Computed values

| Compound | Symmetry | System | Functional | Remark | Compressive Cauchy stress at a compressive strain of 22% [GPa] | Compressive Cauchy stress at a compressive strain of 24% [GPa] | Compressive Cauchy stress at a compressive strain of 26% [GPa] | Compressive Cauchy stress at a compressive strain of 28% [GPa] | Compressive Cauchy stress at a compressive strain of 29% [GPa] | Compressive Cauchy stress at a compressive strain of 30% [GPa] |
|---|---|---|---|---|---|---|---|---|---|---|
| ZrN (zirconium nitride) | Fm-3m | under uniaxial compression along [110], all other stress components relaxed | GGA-PBEsol | past the first instability in r2SCAN | 118.0 | 129.0 | 139.9 | 148.9 | 152.5 | 162.6 |